Computed values

When TaTiGe2As2 (P4mm) is calculated with HSE06 hybrid DFT, the density of states within about 0.4 eV of the Fermi energy is 0.213 states/eV per atom.